Calculated properties

Within r2SCAN, BaLa2N6Ta2 (I4/mmm) is found to have a shear modulus of 73 GPa and a Young's modulus of 185 GPa.

Within r2SCAN, NiO4Os (Cmmm) is found to have a shear modulus of 98 GPa and a Young's modulus of 252 GPa.